PBE+D3 run on Ge3Si3N8 (R3) finished: electron effective mass = 0.36 m_e
GGA-PBE run on BaCaTi2O6 (I4mm), on the lattice of BaSrTi2O6 finished: electron effective mass = 0.70 m_e
GFN1-xTB (tight binding) run on GeSi5N8 (Pm), -2.4% biaxial strain in the (001) plane finished: electron effective mass = 0.80 m_e
GGA-PBE run on NaTaSeS (P-6m2) finished: electron effective mass = 0.47 m_e
GGA-PBEsol run on spinel zinc gallate finished: electron effective mass = 0.22 m_e
GGA-PBEsol run on orthorhombic yttrium orthoaluminate, -1% uniaxial strain along [001] (remark: doubtful) finished: electron effective mass = 1.73 m_e
LDA run on In2GaAl4P7 (Imm2), +1% biaxial strain in the (001) plane finished: electron effective mass = 0.40 m_e
GGA-PBEsol run on Mg2Cd4SeTe5 (Pmm2) finished: electron effective mass = 0.10 m_e
GGA-PBE run on BaSrHf2O6 (P4/mmm) finished: electron effective mass = 0.46 m_e
mBJ run on Pb3ZrHf2O9 (Cmm2) finished: electron effective mass = 0.38 m_e
LDA run on Ge2OF2 (C2/m) finished: electron effective mass = 1.41 m_e
r²SCAN run on Zn5S4Se (I-4m2), +2.4% biaxial strain in the (001) plane finished: electron effective mass = 0.18 m_e
GFN1-xTB (tight binding) run on AlB3N4 (Imm2) (remark: doubtful: it relaxed to a cell whose proportions differ from the given one's by over 8%) finished: electron effective mass = 1.22 m_e
GGA-PBEsol run on AuScO2 (P6_3/mmc), +1.5% biaxial strain in the (0001) plane (remark: doubtful) finished: electron effective mass = 0.70 m_e
LDA run on Zr3Ge3N8 (P-6) finished: electron effective mass = 0.34 m_e
GGA-PBE run on indium monoselenide (InSe), freestanding sheet, +2% uniaxial strain along a shortest lattice vector finished: electron effective mass = 0.38 m_e